Calculated properties

Q: What does BLYP give for Cu substituting for Fe in LiFeP (P4/nmm) (1 in 8) (remark: doubtful: it includes the strain energy of another functional's geometry)?
A: The substitution energy is 0.80 eV.

Task: estimate the DFT-r2SCAN result for a substitutional antimony impurity at the tin site (Sb_Sn) (site 1 of 2) in a sheet of TaSn3Se8 (1-in-6 replacement).
Answer: substitution energy 0.15 eV

Q: What does DFT-PBEsol give for the (11-20) face of ordered Ga0.8Al0.2As (Cm) (film 8.1 angstroms in thickness)?
A: The electron affinity is 4.13 eV.

Q: What does HSE06@PBE give for the (100) face of HfSnO4 (Cmmm) (film 10.1 angstroms in thickness)?
A: The theoretical direct band gap is 3.044 eV.

Task: estimate the DFT-PBEsol result for the neutral aluminum vacancy (V_Al) in ordered Sc0.5Al0.5N (Cmmm) (32-atom supercell under +1.6% (110) biaxial strain ({100} of the parent cubic lattice)).
Answer: mean outward relaxation of the nearest neighbours around the defect 0.222 Å and greatest distance moved by any host atom 0.255 Å

Q: What does rev-vdW-DF2 give for a nanosheet of ordered Sn0.5Ge0.5Se (Pmc21) (3 ML)?
A: The cleavage energy Ecl is 0.56 J/m2.

Task: estimate the DFT-PBEsol result for a nanosheet of 3R-TaSe2 (R3m) (1-layer).
Answer: density of states within about 0.2 eV of the Fermi energy 0.803 states/eV per atom

Task: estimate the PBE+D3(BJ) result for Br substituting for Te (3-fold site) in a sheet of Bi2Te3 (16.7% Br) (remark: doubtful).
Answer: WF 4.15 eV

Task: estimate the DFT-r2SCAN result for LaRhGe3 (I4mm).
Answer: E_f -0.81 eV/atom

Task: estimate the PET-MAD-S 1.6 (machine-learned potential) result for the (010) face of ordered Ta0.25Nb0.75As0.25P0.75 (Cm) (film 5.0 angstroms in thickness).
Answer: surface energy σ 2.66 J/m2

Task: estimate the DFT-PBE result for TaWO4 (Cmmm) (remark: doubtful).
Answer: density of states within about 0.2 eV of the Fermi energy 0.448 states/eV per atom

In the lab, bulk ZnS (4H, P63mc) shows a band gap of 3.85 eV.
Task: estimate the PBEsol+D3 result for the (10-10) face of 4H-ZnS (film 10.0 angstroms in thickness).
Answer: theoretical direct band gap 2.129 eV